{"compound": "lithium magnesium borate", "space_group": "C2/c, no. 15", "method": "r²SCAN", "energy of formation [eV per atom]": -2.71}
{"compound": "NaPt4As2", "space_group": "Amm2", "method": "r²SCAN", "energy of formation [eV per atom]": -0.37}